DFT results

AlLu₃O₆ [#36], ε_biax = +3.6% in the (100) plane by PET-OMAD-S (machine-learned potential) → volume 13.0 Å³/atom
ordered Cs₁.₅Rb₀.₅Se [#122] by HSE → density 3.646 g/cm³, mean distance to the nearest neighbour 3.596 Å, lattice constant a 8.363 Å, lattice constant c 16.73 Å